{"compound": "reduced-density amorphous InGaZnO₄ (ρ = 5.53 g cm⁻³)", "system": "O atom (bonded to 2 In and 2 Zn; 2.47 Å from the defect) at an O vacancy (charge +2; the missing O was bonded to 1 In and 3 Zn; nearest metals Zn at 2.1 Å, In at 2.2 Å, Zn at 2.7 Å, Zn at 2.8 Å and Ga at 3.3 Å)", "method": "LAK on r2SCAN geometries", "remark": "such values missed their lab check; a learned potential made the glass", "¹⁷O C_Q [MHz]": 3.11}